First-principles data

## RhSn2 (space group Fm-3m)
GW (G0W0@PBEsol) results
density of states within about 0.2 eV of the Fermi energy: 0.418 states/eV per atom
mean Fermi velocity ⟨vF⟩: 7.433 10⁵ m/s

## ZrVGe (space group P4/nmm)
DFT (r2SCAN) results
formation enthalpy: -0.76 eV atom⁻¹

## HfNi6Sn (space group P4/mmm)
hybrid DFT (HSE06) results
formation enthalpy: -0.33 eV atom⁻¹

## TaNbAu2 (space group P4/mmm)
DFT (r2SCAN) results
ħω_p (directional average): 6.365 eV
ab-plane unscreened plasma frequency: 6.955 eV
ħω_p,c: 4.982 eV
(ρλ)_avg over directions: 8.552 10⁻¹⁶ Ω m²
basal-plane resistivity scaling figure of merit (ρ0λ): 6.925 10⁻¹⁶ Ω m²
ρλ product along [001]: 16.13 10⁻¹⁶ Ω m²

## PbCd3SeS3 (space group Cm)
hybrid DFT (HSE06) results
remark: doubtful: it includes the strain energy of another functional's geometry
enthalpy of mixing ΔH_mix from the I-42m end members PbCd3Se4 and PbCd3S4: -0.725 meV/atom

## Hg3Ga3Te2SeI3 (space group P31m)
HSE06+D3 results
crystallographic density Dx: 6.450 g/cc
mean nearest-neighbour distance: 2.651 Å
a-axis length: 7.055 Å
unit-cell parameter c: 9.114 Å
mean separation ⟨d⟩ between tellurium and its 3 closest neighbors: 2.691 Å
mean separation ⟨d⟩ between selenium and its 3 closest neighbors: 2.500 Å

## ZnInAlS4 (space group I-4)
DFT (LDA) results
calculated Eg: 1.95 eV

## Mg3CdPd6Si2 (space group R3m)
r2SCAN+rVV10 results
remark: doubtful: it includes the strain energy of another functional's geometry
enthalpy of mixing ΔH_mix from the R-3m end members Mg2Pd3Si and Cd2Pd3Si: -3.613 meV/atom

## Sr2Y2O5 (space group C2/m), lattice parameters set to Sr2Sc2O5 values
hybrid DFT (HSE06) results
lowest zone-centre optic mode frequency (negative when imaginary): -132.3 1/cm

## Li3NbSe2Te2 (space group Cmm2)
LAK results
remark: doubtful: it includes the strain energy of another functional's geometry
formation enthalpy: -0.97 eV atom⁻¹

## Ga3SnCN3 (space group Pm)
DFT (r2SCAN) results
lowest zone-centre optic mode frequency (negative when imaginary): 113.6 1/cm

## YScCu (space group I4mm)
DFT (r2SCAN) results
formation enthalpy: -0.14 eV atom⁻¹